When a fluorine–vacancy defect pair (F_{O}–V_{Ge}) in α-quartz GeO2 (charge 0, spin 1/2, about C1 symmetry, nucleus: Ge with 4 O at 1.73 to 1.74 Å, 4.39 Å from the atom with the most spin) is calculated with HSE06, the germanium-73 quadrupole coupling constant (QCC) is 7.32 MHz, the asymmetry of the EFG tensor is 0.79 and the site spin magnetisation (Voronoi-cell integration) is 0.000 electrons.